Simulation summary

Within HISS, a neutral Ga antisite on the Pd site (site 2 of 3) in tetragonal La2Pd4CuGa3 [No. 115] (30 atoms per supercell) is found to have a density of electronic states g(E) within roughly 0.4 eV on either side of the Fermi level of 0.482 states/eV per atom.
An In atom occupying a Bi lattice site (next to 1 Bi, 6 Ca and 1 Zn) in triclinic Ca2Zn2Bi3 [No. 2] (1 out of 12) was studied in DFT (PBEsol), where its density of electronic states g(E) within roughly 0.4 eV on either side of the Fermi level equals 0.221 states/eV per atom.
tetragonal CaMgCu [No. 129] was studied in DFT (r2SCAN), where its density of electronic states g(E) within roughly 0.4 eV on either side of the Fermi level equals 0.551 states/eV per atom.
Within optB86b-vdW, rhombohedral Fe3IrSi4 [No. 146] is found to have a density of electronic states g(E) within roughly 0.4 eV on either side of the Fermi level of 0.752 states/eV per atom, a spin polarisation in the vicinity of the Fermi level of 4.23 % and a maximum spin magnetic moment on a single atom of 0.413 μB.